Within r2SCAN+rVV10, ThH2I2 (R-3m) is found to have an electron mass (in the ab plane) of 1.8 m_e and an electron mass (along c) of 34 m_e. Within r2SCAN+rVV10, YCe3Tl4S8 (R-3m) is found to have an electron mass (in the ab plane) of 6.2 m_e and an electron mass (along c) of 4.8 m_e. Ba10N5Cl4F (R-3m) was studied in r2SCAN+rVV10, where its electron mass (in the ab plane) equals 0.61 m_e and its electron mass (along c) equals 4.8 m_e. Within r2SCAN+rVV10, C7H3BrFNO3 (P21) is found to have an electron mass (along a) of 4.4 m_e and an electron mass (along b) of 5.1 m_e.